DFT results

* ordered Mg₀.₄Zn₀.₆S₀.₄Te₀.₆ in R3m, no. 160: DFT (PBEsol) hole mass (harmonic mean over directions) 0.269 m_e, shear modulus (Hill average) 19.50 GPa, Young's modulus (Hill average) 51.81 GPa, elastic constant C11 81.69 GPa, elastic constant C12 35.89 GPa
* As4 Be1 Ge2 Mg1 in I4̄, no. 82: DFT (PBEsol) hole mass (harmonic mean over directions) 0.159 m_e, shear modulus (Hill average) 34.61 GPa, Young's modulus (Hill average) 88.18 GPa, elastic constant C11 95.04 GPa, elastic constant C12 48.90 GPa
* Cl6 Na2 Sn1 Zn1 in R3, no. 146: DFT-LDA hole mass (harmonic mean over directions) 1.475 m_e
* RuSbAs in Pmn21: HSE06 hybrid DFT (remark: doubtful) hole mass (harmonic mean over directions) 0.435 m_e
* Sn2GeSiO8 in C2/m: DFT (PBEsol) hole mass (harmonic mean over directions) 1.360 m_e, shear modulus (Hill average) 116.3 GPa, Young's modulus (Hill average) 297.6 GPa, Poisson's ratio (Hill average) 0.279, longitudinal speed of sound in a polycrystal 7.811 km/s
* Br4 Cs1 F4 Fr3 in Amm2, no. 38: r2SCAN meta-GGA (remark: doubtful) hole mass (harmonic mean over directions) 3.269 m_e
* Ag3 Na1 Se4 Zr1 in P4̄3m, no. 215: r²SCAN+D3(BJ)-ATM hole mass (harmonic mean over directions) 0.666 m_e
* ordered AgBTeS₀.₅Se₀.₅ in C2, no. 5: r2SCAN meta-GGA hole mass (harmonic mean over directions) 0.441 m_e, highest zone-centre vibration of the computed cell 626.6 cm⁻¹
* ordered Cs₀.₅K₀.₅CdAs₀.₅P₀.₅ in C2/m, no. 12: HISS hole mass (harmonic mean over directions) 0.154 m_e, energy of mixing from CsKCd2P2 and CsKCd2As2 in the P-3m1 structure 1.540 meV/atom
* ordered NaIn₀.₅Ga₀.₅Se₂ in I4̄2m, no. 121: DFT-LDA hole mass (harmonic mean over directions) 1.070 m_e, elastic constant C11 43.58 GPa, elastic constant C12 40.46 GPa, elastic constant C13 27.96 GPa, elastic constant C33 61.48 GPa
* Ge1 O6 Sr2 Ti1 in Fm3̄m, no. 225: HISS (remark: doubtful) hole mass (harmonic mean over directions) 1.018 m_e
* Ca2 I1 P1 in R3m, no. 160: TASK hole mass (harmonic mean over directions) 1.142 m_e